When SiMe3Cl adsorbed on bare Si(111), with adatoms and rest atoms (2×2) (coverage 0.65 per nm², intact) is calculated with r2SCAN+rVV10 (remark: at best metastable, as a reacted form is lower in r2SCAN+rVV10), the substrate deformation energy E_def,sub is 0.00 eV, the adsorbate strain energy (distortion/interaction analysis) is 0.01 eV, the adsorbate-surface interaction energy relative to the deformed fragments is -0.47 eV and the Ec^nl contribution to E_ads is -0.28 eV. We ran r2SCAN+rVV10 on HCOOH on amorphous HfO2 bearing 6.7 nm⁻² F (coverage 0.84 per nm², intact) (remark: one small patch, and a learned potential made the glass; the surface is metastable, as it has a lower form; at best metastable, as a reacted form is lower in r2SCAN+rVV10; a bond of the surface opens) and found that its substrate deformation energy E_def,sub is 0.96 eV, its adsorbate strain energy (distortion/interaction analysis) is 0.28 eV, its adsorbate-surface interaction energy relative to the deformed fragments is -2.82 eV, its Ec^nl contribution to E_ads is -0.20 eV, its ΔE_ZPE on adsorption is 0.06 eV and its ω_max of the adsorbate (harmonic) is 3127 cm-1.